Simulation summary

- BiPd9V2 in P4/mmm, neutral missing palladium atom (site 3 of 4), 24-atom host supercell: PBEsol average outward displacement of the defect's nearest neighbors -0.074 Å, maximum host-atom displacement Δr_max 0.126 Å
- Cu2AgI4 in I-4, neutral silver-on-copper antisite defect (site 1 of 2), 35-atom host supercell: r2SCAN average outward displacement of the defect's nearest neighbors 0.206 Å, maximum host-atom displacement Δr_max 0.224 Å
- La4Pt in I4/m, neutral La vacancy, 25-atom cell: r2SCAN average outward displacement of the defect's nearest neighbors -0.022 Å, maximum host-atom displacement Δr_max 0.691 Å
- Au2RhSc in P4/mmm, neutral gold-on-scandium antisite defect, 32-atom host supercell: r2SCAN average outward displacement of the defect's nearest neighbors 0.021 Å, maximum host-atom displacement Δr_max 0.060 Å
- CdPb2SeTe2 in P3m1, neutral cadmium-on-tellurium antisite defect (next to 6 Pb), 24-atom host supercell: r2SCAN average outward displacement of the defect's nearest neighbors -0.014 Å, maximum host-atom displacement Δr_max 0.135 Å
- PdRh2Sb in I4/mmm, neutral missing rhodium atom, 32-atom host supercell: r2SCAN average outward displacement of the defect's nearest neighbors -0.064 Å, maximum host-atom displacement Δr_max 0.255 Å
- Ag2Cu3Al2 in R3m, neutral Ag vacancy (next to 9 Ag and 3 Cu), 28-atom cell: r2SCAN (remark: doubtful: the cell, or its vacuum, may be too small for this result) average outward displacement of the defect's nearest neighbors -0.021 Å
- CuSc5S8 in F-43m, neutral copper-on-sulfur antisite defect (next to 4 Sc), 28-atom host supercell: r2SCAN average outward displacement of the defect's nearest neighbors 0.145 Å, maximum host-atom displacement Δr_max 0.184 Å
- Ba2CuBiO6 in I4/mmm, neutral Bi vacancy, 40-atom cell: r2SCAN average outward displacement of the defect's nearest neighbors 0.240 Å, maximum host-atom displacement Δr_max 0.515 Å
- Pb2SeTe in Pmm2, neutral Se vacancy, 32-atom cell: r2SCAN average outward displacement of the defect's nearest neighbors -0.085 Å, maximum host-atom displacement Δr_max 0.535 Å
- Hf2Zr5C7 in R-3m, neutral Zr vacancy (site 1 of 3), 42-atom cell: r2SCAN average outward displacement of the defect's nearest neighbors 0.141 Å, maximum host-atom displacement Δr_max 0.143 Å
- Ni7Ti in P-6m2, neutral titanium-on-nickel antisite defect (site 1 of 3), 24-atom host supercell: r2SCAN average outward displacement of the defect's nearest neighbors 0.026 Å, maximum host-atom displacement Δr_max 0.033 Å